r2SCAN on r2SCAN+rVV10 geometries predicts that a Si atom (in C4H12NSi; bonded to N and 2 C, and to O of the surface) of reacted SiMe2(NMe2)2 (split into C4H12NSi (on Ga and O) and C2H6N (on Ga)) on bare β-Ga2O3(010) (coverage 0.73 per nm²) (remark: the surface is metastable, as it has a lower form; other products may be lower) has a ground-state q_Bader(Si) of 2.94 e, an atoms-in-molecules (AIM) charge on Si with the core vacancy present and its charge counted of 2.41 e and an increase in the adsorbate's Bader electron population with the core hole (an overestimate of the charge transfer) of 0.31.
rev-vdW-DF2 predicts that the band of the bend of OH bonded to Si (mixed with the Si-O stretch of OH bonded to Si; motion of the slab's own bonds; the lower in wavenumber of 2 such; 5 modes per cell) at the reacting site before the step O-H* + HfCl4 → O-HfCl3* + HCl on a-SiO2 surface at a coverage of 4.1 OH/nm² (1.5 nm² surface cell) (remark: not checked against measurements; one small patch, and a learned potential made the glass) has an IIR per cell (E ⊥ surface) of 160 km/mol.
optB86b-vdW on r2SCAN geometries predicts that Ga on Si's site in CoSi2 in Fm-3m (rich limits set by the pure elements or spontaneous vacancies, ignoring other compounds) (remark: not checked against measurements) has a solution energy of Ga under Co-rich conditions, relative to bulk Ga of 0.01 eV and a solution energy of Ga under Si-rich conditions, relative to bulk Ga of 0.68 eV.
HSE predicts that interstitial O atom in the vicinity of the a-HfO2/a-Al2O3 interface (in amorphous Al2O3, 5.5 Å away from interface 1, relaxed coordination 1 × Al + 1 × O in charge state +1 and 3 × Al in charge state -2) (remark: one site in one model; not converged with the cell's size; this method missed its lab check) has an effective correlation energy U for defect charge q = -1 of -0.10 eV.
r²SCAN gives substitutional Co on Al sites at the RuAl(110)/TiN(111) interface (N-terminated TiN) (solute coverage 1 atom per 1.64 nm², 13:21 coincidence cell, 11.3° rotation, TiN strained 1.7% and -1.2%) (remark: not checked against measurements; an idealized interface, with no sites tried inside the TiN; the host has moments that may be an artifact) a free-surface segregation energy from a substitutional site in bulk RuAl (negative if bound), solute on the RuAl fracture surface of -0.01 eV.
LDA predicts that polar o-Hf0.5Zr0.5O2 co-doped with cation-site Gd (12.5%) and anion-site F (6.25%) (no applied stress, random alloy modelled by one Hf14Zr14Gd4O60F4 SQS, single-domain, axis convention: 1 the longest axis, 3 parallel to P on the fluorite-referenced branch) (remark: not checked against measurements) has a piezoelectric stress coefficient e33 of -1.48 C/m2, a piezoelectric stress coefficient e31 of -0.94 C/m2, a piezoelectric stress coefficient e32 of -1.29 C/m2, a piezoelectric stress coefficient e15 of -0.09 C/m2 and a piezoelectric stress coefficient e24 of 0.70 C/m2.
r²SCAN gives the (F_O + Al_Ge) complex in α-quartz GeO2 (q = 0) (remark: such values missed their lab check) an initial-state contribution to the Ge 2p XPS binding-energy shift from the pristine crystal, averaged over 2 atoms 3.5 Å from the defect centre of -0.35 eV, a defect-induced change in the 1s binding energy of one oxygen atom 3.6 Å from the center of the defect (initial-state model, relative to the perfect crystal) of 0.46 eV, a defect-induced change in the 1s binding energy of one oxygen atom 3.7 Å from the center of the defect (initial-state model, relative to the perfect crystal) of 0.50 eV, a defect-induced change in the 1s binding energy of one oxygen atom 3.8 Å from the center of the defect (initial-state model, relative to the perfect crystal) of 0.06 eV and a defect-induced change in the 1s binding energy of one oxygen atom 4.1 Å from the center of the defect (initial-state model, relative to the perfect crystal) of -0.01 eV.
harmonic transition-state theory on RPBE//rev-vdW-DF2 predicts that C2H2* dissociating to CHC* + H* on Al/Cu-terminated η2-CuAl(001) (b < c < a) has a base-10 logarithm of the forward reaction rate constant in s⁻¹ at 200 °C of -4.8, a base-10 logarithm of the forward reaction rate constant in s⁻¹ at 300 °C of -1.7, a base-10 logarithm of the forward reaction rate constant in s⁻¹ at 400 °C of 0.5, a log10 of the reverse rate coefficient in s⁻¹ per surface site at 300 °C, for unit coverages of the reacting species of 4.7 and a log10 of the reaction probability per incident gas molecule at 300 °C of -4.8.
B3LYP-D4/C-PCM predicts that the first transition state in the aqueous cleavage of the Ge-O bond of GeF3-OSi(OH)3 (a cluster model of a silicate of Ge) by acid hydrolysis with H3O⁺ (3 further explicit waters, etchant at 1 mol/L, associative path; at this point: Ge-O forms and H transfer) has a Ge(central)–O(leaving) bond length of 1.721 angstrom, an imaginary frequency magnitude of 387 cm-1, a Ge-O distance (forming bond) of 2.429 angstrom and an entering group–reaction centre–leaving group angle of 85 deg.
HSE predicts that the Si vacancy near the interface of a SiO2 layer on 4H-SiC(1-100) (4H-SiC side of interface 1, depth 1.9 Å, site with 4 C neighbors) (remark: one site in one model; this method missed its lab check) has an effective correlation energy U for defect charge q = -2 of 0.59 eV and an effective correlation energy U for defect charge q = -3 of 0.64 eV.
HSE predicts that the (V_Al + Y_Al) complex in corundum (Al2O3) (charge 0, spin 1/2, about C1 symmetry, nucleus: Al with 6 O at 1.83 to 1.98 Å, 1.98 Å from the atom with the most spin) (remark: a lower, rearranged state exists; the isotropic part lacks core polarization) has an isotropic component of the aluminum-27 hyperfine interaction of -12.3 MHz and a b(²⁷Al) = (A∥ − A_iso)/2 of 0.99 MHz.
HSE predicts that Cd on Nb's site in ferroelectric LiNbO3 in R3c (remark: the host's gap is unsure) has a (-3/+1) level relative to the valence band maximum of 1.70 eV and a (-3/+1) level's depth below the conduction band minimum of 3.43 eV.
GGA-PBEsol gives Sn at the Σ5 (210)[001] symmetric tilt grain boundary in bcc W (one solute atom per 0.90 nm²) (remark: only its sign in r2SCAN was checked against measurements) a Rice-Wang ΔW_sep per solute, most favorable free-surface site on either side of the fracture (< 0 embrittling) of -2.82 eV.
ωB97M-V/SMD//B3LYP-D4 predicts that IM2 in aqueous OH⁻/N(CH3)4⁺ cleavage of the Si–O bond of the SiO2 model cluster Si(OH)F2–OSi(OH)3 (3 further explicit waters, etchant at 1 mol/L, its parts already together, associative path; at this point: adduct) has a Wiberg index of the scissile Si–O bond to the leaving group of 0.66, an IAO net charge q(Si) of the central atom of 1.94 e and a leaving O atom charge (IAO) of -1.03 e.
r²SCAN predicts that the (H_i + Mg_In) complex in ZB InP (charge 0, C3v symmetry, local vibrational mode: the 8th highest of 8, 2-fold degenerate, in a phonon gap) (remark: the cell may be too small) has a KE(defect Mg)/KE(mode) of 0.21, a squared amplitude of the normalized mass-weighted eigenvector on a P atom 2.46 Å from the defect Mg, largest of 3 such values of 0.07, a 2nd highest kinetic energy distribution (KED) fraction among the 3 phosphorus atoms 2.46 Å from the defect's magnesium of 0.06, a 3rd largest fractional contribution to the mode kinetic energy among the 3 P neighbors 2.46 Å away from the Mg of the defect of 0.06, a squared amplitude of the normalised mass-weighted eigenvector on a nearby In atom (highest value among 6 such atoms) of 0.06 and a modal KE fraction (nearby In, 2nd highest value of 6) of 0.06.
ωB97X-D3(BJ) gives the vapor-phase conversion of ReF6 and SiCl3 into ReF5 and SiCl3F by an abstraction mechanism a Re Hirshfeld charge (first product) of 0.89 e, a length of the newly formed Si–F bond in the second product of 1.58 angstrom, a Mayer's bond order for the new silicon-fluorine bond in the second-listed product of 1.18 and a Hirshfeld charge on Si in the second product of 0.42 e.